Calculated properties

We ran DFT-PBEsol on ordered Ba0.5Sr0.5RuO3 in P4/mmm and found that its magnetic moment is 0.37 μB/atom. When B3PAsSb in P3m1 is calculated with PBEsol+D3(BJ), the formation energy is 0.06 eV/atom.